DFT results

Compound	Space group	System	Functional	Result	observed
monoclinic Hf2Zr3TiN6	Cm	-	PET-MAD-S 1.6 (machine-learned potential)	lowest optical-branch frequency at the BZ center (negative for an imaginary mode) 101.6 cm⁻¹	-
monoclinic CdMgCl4	C2/m	-	PET-OMAD-S+D3(BJ) (machine-learned potential)	lowest optical-branch frequency at the BZ center (negative for an imaginary mode) 69.49 cm⁻¹	-
cubic calcium chloride (CaCl2)	Fm-3m	-	AM05	lowest optical-branch frequency at the BZ center (negative for an imaginary mode) 147.0 cm⁻¹; orientationally averaged electronic relative permittivity εr,∞ 3.156; n_avg (long-wavelength limit, mean over directions) 1.776; double refraction (ne − no) 0.000	CaCl2 (phase not stated): refractive index = 1.52 (orthorhombic)
orthorhombic HfTa2NbC4	Pmm2	-	PET-OMAD-S (machine-learned potential)	lowest optical-branch frequency at the BZ center (negative for an imaginary mode) 91.91 cm⁻¹	-
orthorhombic KTa3O8	Pmmn	-	SevenNet-l3i5 (machine-learned potential)	lowest optical-branch frequency at the BZ center (negative for an imaginary mode) 46.92 cm⁻¹	-
tetragonal HZO (HfZrO4)	P-4m2	(001) biaxial strain, ε = -1.5%	LDA	lowest optical-branch frequency at the BZ center (negative for an imaginary mode) 132.0 cm⁻¹	-
2H-copper aluminum oxide	P63/mmc	(0001) biaxial strain, ε = -3.6%	r2SCAN	lowest optical-branch frequency at the BZ center (negative for an imaginary mode) 77.77 cm⁻¹	-
ZnSiO3	R3m	-	MACE-MPA-0+D3(BJ) (machine-learned potential)	lowest optical-branch frequency at the BZ center (negative for an imaginary mode) 76.98 cm⁻¹	-
Mg2CrO4	I4/mmm	-	MACE-MPA-0 (machine-learned potential)	lowest optical-branch frequency at the BZ center (negative for an imaginary mode) -193.5 cm⁻¹	-
Hg2ClI	I4mm	-	SevenNet-0+D3(BJ) (machine-learned potential)	lowest optical-branch frequency at the BZ center (negative for an imaginary mode) 11.69 cm⁻¹	-
trigonal MgHgZnTe3	P3m1	(0001) biaxial strain, ε = -1.5%	PBE	lowest optical-branch frequency at the BZ center (negative for an imaginary mode) 22.00 cm⁻¹	-
monoclinic Si3Ge3P8	Pm	-	MACE-MPA-0 (machine-learned potential)	lowest optical-branch frequency at the BZ center (negative for an imaginary mode) -127.8 cm⁻¹	-
cubic NiCu2Al	F-43m	-	rVV10	lowest optical-branch frequency at the BZ center (negative for an imaginary mode) 168.3 cm⁻¹	-
cubic FePdAgIn	F-43m	-	MACE-MPA-0 (machine-learned potential)	lowest optical-branch frequency at the BZ center (negative for an imaginary mode) 102.4 cm⁻¹	-
Bi2SeTe2	-	2D slab	PBE	lowest optical-branch frequency at the BZ center (negative for an imaginary mode) 36.44 cm⁻¹	-
In3GaAs4	R3m	+1.6% biaxial strain in the (0001) plane, other dimensions held	r2SCAN	lowest optical-branch frequency at the BZ center (negative for an imaginary mode) 38.45 cm⁻¹	-